Interstitial vanadium (V, which isn't a vacancy) in diamond cubic Si in Fd-3m (charge 0, spin 5/2, about Td symmetry, nucleus: Si with 4 Si at 2.31 to 2.41 Å and 1 V at 2.49 Å, 2.49 Å from the atom with the most spin, mean of 4 alike) was studied in DFT-HSE06 (remark: the ground state is unsure; the isotropic part lacks core polarization), where its weakest principal silicon-29 hyperfine coupling equals 5.48 MHz, its middle principal silicon-29 HFC value by magnitude equals 5.48 MHz and its largest-magnitude principal component of A(²⁹Si) equals 8.34 MHz.
V(C)-O(C) in 4H-SiC (4H polytype, charge -1, spin 1/2, on the hexagonal site of C and the quasi-cubic site of C, about Cs symmetry, nucleus: Si with 4 C at 1.88 to 1.92 Å, 4.15 Å from the atom with the most spin) was studied in DFT-HSE06 (remark: the isotropic part lacks core polarization), where its weakest principal silicon-29 hyperfine coupling equals -29.9 MHz, its middle principal silicon-29 HFC value by magnitude equals -30.2 MHz and its largest-magnitude principal component of A(²⁹Si) equals -30.6 MHz.
Ge(Si) in β-Si3N4 (charge -1, spin 1/2, about Cs symmetry, nucleus: Si with 4 N at 1.73 to 1.74 Å, 4.51 Å from the atom with the most spin) was studied in DFT-HSE06 (remark: this charge is never the stable one; the isotropic part lacks core polarization), where its weakest principal silicon-29 hyperfine coupling equals -18.2 MHz, its middle principal silicon-29 HFC value by magnitude equals -18.2 MHz and its largest-magnitude principal component of A(²⁹Si) equals -20.9 MHz.
Within DFT-HSE06, N(O)-B(Si) in low quartz (SiO2) (charge +1, spin 1/2, about C1 symmetry, nucleus: Si with 3 O at 1.59 to 1.60 Å and 1 N at 1.89 Å, 1.89 Å from the atom with the most spin) (remark: the isotropic part lacks core polarization) is found to have a weakest principal silicon-29 hyperfine coupling of 24.3 MHz, a middle principal silicon-29 HFC value by magnitude of 25.6 MHz and a largest-magnitude principal component of A(²⁹Si) of 27.0 MHz.